Computed values

formula	case	method	remark	log10 of the uptake rate on Ru(0001) over that on SiO2 (150 °C)
clean Ru(0001) vs. amorphous SiO₂ with 4.1 OH/nm²	initial uptake of (1-ethyl-1,4-cyclohexadiene)(ethylbenzene)ruthenium with no inhibitor, p_precursor = 10 Pa	transition-state theory on optB88-vdW//r2SCAN+rVV10 (no better than guessing on published processes)	r2SCAN+rVV10 missed its lab check on sticking probabilities; first steps on ideal surfaces, not a film's selectivity; one patch of a glass that a learned potential made; the reference surface relaxed to a lower form; the slab has a lower form; this approach missed its lab check on selectivity; uptake on Ru(0001) may be too high; uptake on SiO2 is rough	0.9